According to PBEsol on rescaled r²SCAN geometries, interstitial F in Ta5N6 (P63/mcm) (under 1 bar each of HF and H2, if no compound forms) (remark: not checked against measurements; the real crystal is probably full of vacancies, unlike this ideal one) has a log10 of the fluorine solubility (atoms per host atom) at 100 °C of -44.7, a log10 of the fluorine solubility (atoms per host atom) at 400 °C of -27.1 and a log10 of the fluorine solubility (atoms per host atom) at 800 °C of -18.8.